DFT results

## AlNbTiC (space group P6_3mc), (11-20) facet, film thickness 4.6 Å
PBE results
mean NN distance: 2.230 Å
film thickness (nucleus to nucleus): 3.024 Å
shortest interatomic contact: 2.011 Å

## CdSiP2 (space group R3m), (11-20) facet, film thickness 5.9 Å
PBEsol results
mean NN distance: 2.283 Å
film thickness (nucleus to nucleus): 4.786 Å
shortest interatomic contact: 2.167 Å

## AuIn2 (space group Fm-3m), (111) surface, 15.5 Å film
PBE results
mean NN distance: 2.888 Å
film thickness (nucleus to nucleus): 13.50 Å
shortest interatomic contact: 2.880 Å

## GeS2 (space group P42/nmc), sheet, 2 layers
PBE+D3(BJ) results
mean NN distance: 2.250 Å
distance between the outermost atomic planes: 8.302 Å
average layer spacing d_avg: 5.449 Å

## Ag2Au3 (space group Immm), (0 0 1) facet, film thickness 21.5 Å
PBEsol results
mean NN distance: 2.833 Å
film thickness (nucleus to nucleus): 19.97 Å
shortest interatomic contact: 2.799 Å

## MgSiN2 (space group P3m1), (11-20) surface, 9.3 Å film
PBE results
mean NN distance: 1.775 Å
film thickness (nucleus to nucleus): 8.416 Å
shortest interatomic contact: 1.636 Å

## SbGaSe2Te (space group R3m), sheet, 3 layers
PBE+D3(BJ) results
mean NN distance: 2.758 Å
distance between the outermost atomic planes: 25.45 Å
average layer spacing d_avg: 9.420 Å

## Ni2Al3, (0001) slab, thickness ~10 Å, Pt replacing the outermost Al atoms
PBEsol results
mean NN distance: 2.359 Å
distance between the outermost atomic planes: 8.355 Å
d_NN between a substituted site and the rest of the film: 2.475 Å

## Ir3Nb (space group Pm-3m), (1 1 1) facet, film thickness 6.8 Å
PBE results
mean NN distance: 2.706 Å
film thickness (nucleus to nucleus): 4.423 Å
shortest interatomic contact: 2.691 Å

## AlMnGe, (100) slab, thickness ~8 Å, Cr replacing the outermost Mn atoms
PBEsol results
mean NN distance: 2.482 Å
distance between the outermost atomic planes: 6.090 Å
d_NN between a substituted site and the rest of the film: 2.448 Å

## FeB-type MnB (space group Pnma), (001) surface, 8.1 Å film
PBEsol results
mean NN distance: 1.929 Å
film thickness (nucleus to nucleus): 6.937 Å
shortest interatomic contact: 1.703 Å

## PbF2 (space group P212121), (001) surface, 16.1 Å film
PBEsol results
mean NN distance: 2.285 Å
film thickness (nucleus to nucleus): 14.52 Å
shortest interatomic contact: 2.248 Å

## NbYSe4 (space group P2/m), 2D slab, 1L
PBE+D3(BJ) results
mean NN distance: 2.634 Å
distance between the outermost atomic planes: 3.254 Å
a-axis length: 3.692 Å
cell parameter along the b axis: 6.680 Å

## Pt2Mo-type MoNi2 (space group Immm), (001) surface, 11.4 Å film
PBEsol results
mean NN distance: 2.510 Å
film thickness (nucleus to nucleus): 10.01 Å
shortest interatomic contact: 2.488 Å

## ZnCa2N2 (space group I4/mmm), (1 0 0) facet, film thickness 8.9 Å
PBEsol results
mean NN distance: 2.009 Å
film thickness (nucleus to nucleus): 7.191 Å
shortest interatomic contact: 1.815 Å

## Hg2PBr (space group R3m), 2D slab, 3-layer
PBE+D3(BJ) results
mean NN distance: 2.579 Å
distance between the outermost atomic planes: 18.73 Å
average layer spacing d_avg: 7.336 Å

## CrPI (space group R3m), 2D slab, 1L
rev-vdW-DF2 results
mean NN distance: 2.505 Å
distance between the outermost atomic planes: 3.072 Å
a-axis length: 3.569 Å

## AlInScN3 (space group P3m1), (11-20) facet, film thickness 7.9 Å
PBE results
mean NN distance: 2.072 Å
film thickness (nucleus to nucleus): 6.645 Å
shortest interatomic contact: 1.902 Å

## ZnMg2O3 (space group Immm), (0 0 1) facet, film thickness 13.6 Å
PBE results
mean NN distance: 2.077 Å
film thickness (nucleus to nucleus): 12.09 Å
shortest interatomic contact: 2.011 Å

## AlCl3 (space group C2/m), 2D slab, 3-layer
PBE+D3(BJ) results
mean NN distance: 2.332 Å
distance between the outermost atomic planes: 14.43 Å
average layer spacing d_avg: 5.879 Å

## AlPd, (001) slab, thickness ~7 Å, Hf replacing the outermost Al atoms
PBE results
mean NN distance: 2.573 Å
distance between the outermost atomic planes: 6.126 Å
d_NN between a substituted site and the rest of the film: 2.654 Å

## B2 FeCo, (1 1 0) facet, film thickness 7.9 Å
PBEsol results
mean NN distance: 2.380 Å
film thickness (nucleus to nucleus): 5.988 Å
shortest interatomic contact: 2.332 Å

## ordered Ta0.5Nb0.5N (space group P-3m1), (10-10) facet, film thickness 7.5 Å
PBEsol results
mean NN distance: 2.140 Å
film thickness (nucleus to nucleus): 6.247 Å
shortest interatomic contact: 2.073 Å

## MoC (space group F-43m), (1 1 0) facet, film thickness 11.5 Å
PBEsol results
mean NN distance: 1.982 Å
film thickness (nucleus to nucleus): 10.23 Å
shortest interatomic contact: 1.920 Å

## ilmenite TiCoO3, (0001) facet, film thickness 4.7 Å
PBE results
mean NN distance: 1.863 Å
film thickness (nucleus to nucleus): 2.476 Å
shortest interatomic contact: 1.845 Å

## MgLiAs (space group P4/nmm), (1 0 0) facet, film thickness 11.8 Å
PBEsol results
mean NN distance: 2.557 Å
film thickness (nucleus to nucleus): 10.27 Å
shortest interatomic contact: 2.459 Å

## Al6Ni (space group R-3m), (11-20) facet, film thickness 4.2 Å
PBEsol results
mean NN distance: 2.638 Å
film thickness (nucleus to nucleus): 2.874 Å
shortest interatomic contact: 2.378 Å

## delafossite CoPdO2 (space group R-3m), (11-20) facet, film thickness 7.2 Å
PBE results
mean NN distance: 1.901 Å
film thickness (nucleus to nucleus): 5.683 Å
shortest interatomic contact: 1.849 Å

## InGa2PAs2 (space group P3m1), (11-20) surface, 8.1 Å film
PBEsol results
mean NN distance: 2.419 Å
film thickness (nucleus to nucleus): 7.092 Å
shortest interatomic contact: 2.319 Å

## CoRh (space group P-6m2), (11-20) facet, film thickness 6.6 Å
PBE results
mean NN distance: 2.479 Å
film thickness (nucleus to nucleus): 5.269 Å
shortest interatomic contact: 2.397 Å

## BAlN2 (space group Pmn2_1), (0 1 0) facet, film thickness 10.1 Å
PBEsol results
mean NN distance: 1.638 Å
film thickness (nucleus to nucleus): 9.095 Å
shortest interatomic contact: 1.535 Å

## Janus SnSSe (space group P3m1), 2D slab, 3-layer
PBE+D3(BJ) results
mean NN distance: 2.642 Å
distance between the outermost atomic planes: 14.97 Å
average layer spacing d_avg: 5.947 Å